compound & space group & system & functional & remark & result \\
\hline
Cu in place of one Sc atom 0.2 Å below the Al/Sc-terminated Al3Sc(111) surface & - & - & rev-vdW-DF2 & this method missed its lab check on pure metals & substitutional energy of Cu at the Sc site (μ_Cu and μ_Sc from the pure solids) 2.01 eV; segregation energy E$_{seg}$ with respect to the same type of site at a depth of 4.9 Å (negative if this site is favoured) -0.55 eV \\
wet-etch reaction in which HF in water breaks the Si-Si bond of silicon modeled as a Si(OH)$_3$-SiH$_3$ cluster & - & explicit solvation by 4 further H2O, 1 mol dm⁻³ etchant, by an associative mechanism & ωB97M-V/C-PCM//B3LYP-D4 & this method missed its lab check; the change with temperature is unreliable & log10(k$_{Eyring}$/s⁻¹) per bond at 80 °C with 1 mol/L etchant 0.5 \\
HCO* dissociation to CH* + O* over ε-TaN(10$\bar{1}$1) with N termination & - & - & optB88-vdW//rev-vdW-DF2 & the same calculation in rev-vdW-DF2 missed its lab check & forward activation barrier from the adsorbed reactant 1.14 eV \\
pristine α-Al$_2$O$_3$(0001) & - & ordered monolayer of the phosphonic acid C12H24F3O3P (R-PO(OH)2 → RPO3H* + H*, R = 12,12,12-trifluorododecyl, H* on a surface anion) & BEEF-vdW on rev-vdW-DF2 geometries & this kind of calculation missed its lab check; at one density or more, includes a rearrangement of the surface; at one density or more, protons moved, so the layer isn't quite the equation's product & grafting density σ with minimum energy per molecule (σ = 2.56, 3.41 or 3.83) 2.56 molecules/nm² \\
wurtzite GaN & - & complex of H at an interstitial site and substitutional B on the Ga site ($\mathrm{H_{i}}$–$\mathrm{B_{Ga}}$), charge +1, Cs symmetry, local vibrational mode: the 2nd highest of 13 & r²SCAN & - & fraction of the mode's kinetic energy localized on the defect's B atom 0.63; fractional contribution to the mode's kinetic energy from the largest contributor of 3 nitrogen atoms 1.52 Å from the defect's boron 0.12; fraction of the mode's kinetic energy on an N atom 1.52 Å from the defect's B (2nd largest fraction among 3 such atoms) 0.10; fraction of the mode's kinetic energy localized on the defect's H atom 0.07; fraction of the mode's kinetic energy on an N atom 1.52 Å from the defect's B (3rd largest fraction among 3 such atoms) 0.02; tilt of the defect B atom's oscillation direction away from the c-axis 84 ° \\
WF$_6$ on clean W(110) & - & coverage 0.88 per nm², reacted: split into WF5 (on W) and F (on W), 1 W-F bond opened & r2SCAN+rVV10 & this method missed its lab check; other products may be lower & reactive chemisorption energy, gas-phase reference (negative = exothermic) -3.69 eV \\
adsorbed CCHCHCHCH(C)O on Ru(10$\bar{1}$5) & - & - & r2SCAN+rVV10//rev-vdW-DF2 & the same calculation in rev-vdW-DF2 missed its lab check & energy of formation from CH$_4$(g), H$_2$O(g) and H$_2$(g) 5.47 eV \\
orthorhombic ZrSi$_2$ & Cmcm & at the r2SCAN equilibrium geometry, lattice constants ordered c < a < b & LAK & - & mean Fermi velocity v$_F$ 7.03 ×10⁵ m/s \\
one W atom on defect-free freestanding single-layer 1T-PtSe$_2$ & - & - & HSE06+rVV10 on r2SCAN+rVV10 geometries & the same calculation in r2SCAN+rVV10 missed its lab check; may not be converged & E$_{sheet}$ + E$_{free}$ atom − E$_{sheet}$+atom at the most stable site 5.36 eV; transition-state energy for penetration relative to the free atom -4.45 eV \\
aluminum- and germanium-doped Pca2_1 Hf$_{0.5}$Zr$_{0.5}$O$_2$ with the two dopants on 12.5% and 6.25% of the cation sites respectively and 3.12% of the O sites vacant for charge compensation & - & stress-free, one Hf$_{13}$Zr$_{13}$Al$_4$Ge$_2$O$_{62}$ SQS, monodomain, 1 = long axis, 3 = polarization direction with fluorite as the nonpolar reference & r2SCAN+rVV10 & not checked against measurements; the polar phase is strongly distorted & piezoelectric coefficient d$_{33}$ -4.1 pm/V; piezoelectric coefficient d$_{31}$ -6.8 pm/V; piezoelectric coefficient d$_{32}$ -0.9 pm/V; piezoelectric coefficient d$_{15}$ -8.4 pm/V; piezoelectric coefficient d$_{24}$ 4.0 pm/V; effective d33,f of a film clamped by its substrate, along c -5.76 pm/V \\
tetragonal HfO$_2$ & P4$_2$/nmc & substitutional Cr on the Hf site ($\mathrm{Cr_{Hf}}$) & DD-RSH-CAM & less sure for a partly filled d or f shell; this method missed its lab check & acceptor ionization energy (-/0) 2.17 eV; acceptor level (-/0) below E$_c$ 5.15 eV; double acceptor level (2-/-) above E$_v$ 4.66 eV; double acceptor level (2-/-) below E$_c$ 2.66 eV \\
4H-SiC (space group P6₃mc) with 1.56% of the C atoms replaced by Al (7.6×10²⁰ cm⁻³) & - & r2SCAN cell dimensions of the dopant-free crystal, periodic neutral dopants, h site 4-fold coordinated by Si, local point group 3m, spin-orbit effects excluded & r²SCAN & not checked against measurements; another form is close in energy, and other methods may prefer it & calculated mean energy of the lowest minority-spin impurity band in the gap (above the valence band edge) 1.00 eV; calculated bottom of the lowest minority-spin impurity band in the gap (above the valence band edge) 0.96 eV; calculated top of the lowest minority-spin impurity band in the gap (above the valence band edge) 1.01 eV; occupancy of the lowest minority-spin impurity band in the band gap 100 %; share on Al of the lowest minority-spin impurity band in the gap 20 %; projected weight on the aluminum dopant's neighbours of the lowest minority-spin impurity band in the band gap 31 % \\
a-In-Ga-O (cation ratio In:Ga = 2:1) & - & O atom (neighbours Ga at 1.80 Å (which has 4 O), Ga at 1.81 Å (4 O); 1.99 Å from the defect) at an O vacancy (charge 0; the missing O was bonded to 2 In and 1 Ga; nearest metals In at 1.7 Å, In at 1.7 Å, Ga at 2.6 Å, Ga at 3.1 Å and Ga at 3.3 Å) & HSE06 on r2SCAN geometries & such values missed their lab check; a learned potential made the glass; it may ionize in a larger cell; the sign means little, as η is near 1 & NQCC C_Q for ¹⁷O -4.57 MHz; quadrupolar asymmetry 0.92 \\
pristine TiN(100) & - & reaction [C2H3O2]* + MoO2Cl2 → Cl* + [C2H3O2]MoO2Cl* at a full inhibitor layer of acetic acid (bound by AcOH → C2H3O2* + ½ H2; 5.6 per nm²), in-plane cell area 1.78 nm², pressure of the gas 10 Pa & transition-state theory on r2SCAN+rVV10 & not checked against measurements; from a constrained structure, not a true saddle; the adsorbed precursor is ionized, so this holds only at about one per cell; with estimated vibrations & k$_B$ T² d ln k/dT for the reaction from the adsorbed state at 400 °C 0.94 eV; log10(A / s⁻¹) for the reaction from the adsorbed state at 400 °C 10.5; log10 of the rate constant from the adsorbed state in s⁻¹ at 400 °C 3.5; log10 of the forward turnover frequency in s⁻¹ at 400 °C, neglecting the reverse reaction -3.8 \\
180° domain wall parallel to (31$\bar{4}$0) in SiC (wurtzite, P6_3mc) & - & an IDB* broken by a kink at every 3.5 cells, which steps forward by shifting these kinks along, with both directions across the polar axis strained by -4% & r2SCAN+rVV10 & - & mean bond distance around Si atoms in the domain interior 1.840 Å; mean bond length of Si at the wall 1.827 Å; mean Si bond length at the transition state for domain-wall motion 1.824 Å \\
interstitial metal atom, Co, in organosilicate low-k dielectric (SiCOH) with [CH3]/[Si] = 2/3 & - & in charge state +1, mean value across supercells & PBEsol on r2SCAN geometries & not checked against measurements; the glass is a bond-switching model & ΔE‡ for 10 Å migration from the lowest-energy site 0.76 eV \\
low-density a-InGaZnO$_4$ model with ρ = 4.75 g·cm⁻³ & - & Ga atom (neighbours O at 1.84, 1.86, 1.91 and 1.94 Å; nearest metal Ga at 2.81 Å; 4.01 Å from the defect) at an O vacancy holding two H (charge +1; as H2; the missing O was bonded to 1 Ga and 2 Zn; nearest metals Ga at 1.8 Å, Zn at 2.6 Å, Zn at 2.8 Å, In at 3.1 Å and Ga at 3.7 Å) & r²SCAN & not checked against measurements; a learned potential made the glass; the structure isn't a minimum in HSE06; this method's Ga and In couplings were 30 to 70% too small in two measured radicals; the isotropic part lacks core polarization; this form is never the stable one in HSE06 & ⁶⁹Ga isotropic hyperfine coupling constant 33.1 MHz; ⁶⁹Ga principal HFCC (smallest in magnitude) 31.7 MHz; principal ⁶⁹Ga HFCC (middle in magnitude) 32.8 MHz; principal ⁶⁹Ga HFCC (largest in magnitude) 34.6 MHz \\
the reaction Pt(acac)2* → Pt(CH3C(O)CHC(CH2)O)(acac)* + H* on Si-terminated PtSi(011) (axes b < a < c) & - & acac: acetylacetonate & optB88-vdW//rev-vdW-DF2 & the same calculation in rev-vdW-DF2 missed its lab check & forward activation barrier from the adsorbed reactant 1.07 eV; E$_a$,app (from the gas-phase reactant) -1.24 eV \\
ZnEt2 adsorbed on bare hexagonal La2O3(0001) & - & undissociated, 0.83 molecules/nm² & r2SCAN+rVV10 & - & Q$_{Bader}$(adsorbate), net -0.09 e; shift in the local vacuum level above the surface upon adsorption 0.23 eV \\
monoclinic Pd$_5$As & C2/m & r2SCAN-optimized geometry with lattice parameters a < b < c & r2SCAN + Boltzmann transport with a constant mean free path & not checked against measurements & [ρ(B) − ρ(0)]/ρ(0) (orbital, B ⊥ J, mean of three axes, Bλ = 100 T nm) 2.0 %; [ρ(B) − ρ(0)]/ρ(0) (orbital, B ⊥ J, mean of three axes, Bλ = 1000 T nm) 48 %; three-axis-averaged longitudinal orbital magnetoresistance at Bλ = 100 T·nm 1.2 %; three-axis-averaged longitudinal orbital magnetoresistance at Bλ = 1000 T·nm 28 % \\
wurtzite CoO(0001) with 5.7 bridging OH per nm² (a model of cobalt's native oxide) & - & reaction OH* + BuSH → SBu* + H2O (BuSH = butanethiol), 1.40 nm² cell & r2SCAN+rVV10 & - & Bader charge on the reacting O atom in the transition state -1.22 e; Bader charge on the reacting S atom in the transition state -0.17 e; Bader charge on the reacting H atom in the transition state 0.16 e \\
anatase (TiO$_2$) & - & Mn at an interstitial site ($\mathrm{Mn_{i}}$) & r2SCAN with HSE06 band edges & a lower state may be missing & E$_{ZPL}$ (electron capture, initial charge +4) 2.00 eV; Franck–Condon relaxation energy on electron trapping by the +4 charge state 1.17 eV; average phonon energy for electron capture in charge state +4 66 meV; lower-bound Huang-Rhys factor for capture of an electron by the defect with charge +4 17.7; classical electron capture barrier ΔE$_b$ (initial charge +4) 0.15 eV; luminescence band width at 300 K for capture of an electron by the defect with charge +4 0.71 eV \\
gaseous Pd(allyl)(NH2) & - & name: (allyl)(amido)palladium & ωB97X-D3(BJ) & - & zero-point energy 2.639 eV \\
gaseous Ti(C5Me5)(OiPr)3 & - & - & PBE0-D3(BJ) & - & shortest center-to-ligand Ti-C distance 2.361 Å; maximum centre–ligand Ti–C bond distance 2.404 Å; shortest center-to-ligand Ti-O distance 1.792 Å; maximum centre–ligand Ti–O bond distance 1.842 Å; partial charge on the central Ti from IAO population analysis 1.43 e; Bader charge of the central Ti atom 2.17 e \\